Computed values

amorphous phase of In-Ga-Zn-O with 5:1:6 cation stoichiometry, Ga atom (neighbours O at 1.83, 1.84, 1.84 and 1.90 Å; nearest metal In at 3.06 Å), quenched structure 3, no defects; LAK ΔSCF on r2SCAN geometries (remark: not checked against measurements; a learned potential made the glass); XPS chemical shift ΔE<sub>b</sub> of the Ga 2p level relative to its mean in the defect-free film -0.17 eV